We ran PBEsol on the neutral Al vacancy (V(Al)) (next to 4 N) in Al3N2P [#119] (54-atom supercell) and found that its N(E) within ~0.4 eV of EF is 0.150 states/eV per atom.